First-principles data

Within HSE06, ZrY₂Rb₂S₆ in C2/m, no. 12 is found to have a calculated least direct gap of 3.19 eV and a calculated band gap with spin-orbit coupling of 2.81 eV.